formula; system; theory; remark; ΔEB(O 1s, initial state) with respect to the pristine-film O average [eV]; initial-state contribution to the O 1s binding energy shift, referenced to the same atom with no defect present [eV]
a-InGaZnO4 (cooling rate 270 K/ps); "O atom (bonded to 2 In and 1 Ga; 3.09 Å from the defect) at an O vacancy holding two H (charge +2; as one H on metal and a hydroxyl; the missing O was bonded to 2 In, 1 Ga and 1 Zn; nearest metals Ga at 1.7 Å, Zn at 2.2 Å, In at 2.3 Å, In at 2.3 Å and In at 3.7 Å)"; r²SCAN; "not checked against measurements; a learned potential made the glass; without the cell's charged background, about 0.2 eV higher per unit of positive charge; with the core hole its sign may differ"; -0.04; 0.23